DFT results

non-crystalline InGaZnO4 formed by cooling at 3 kelvin per picosecond, O atom (bonded to 1 In and 2 Ga; 2.78 Å from the defect) at an O vacancy holding two H (charge 0; as two H on metals; the missing O was bonded to 2 In and 1 Zn; nearest metals In at 2.0 Å, In at 2.1 Å, Zn at 2.2 Å, Ga at 2.9 Å and Zn at 3.3 Å) by DFT (r2SCAN) (remark: not checked against measurements; a learned potential made the glass; with the core hole its sign may differ) -> O 1s BE shift (initial state only) vs. mean O BE of the defect-free film -0.35 eV, initial-state O 1s core-level binding energy shift relative to the same atom in the defect-free structure -0.27 eV